Simulation summary

Crystal & System & Functional & Total intrinsic atomic orbital charge on the outer waters [e] \\
\hline
aqueous [MoCl6]⁻ & octahedral, doublet & ωB97M-V/SMD//B3LYP-D4 with 12 explicit outer waters & -0.10 \\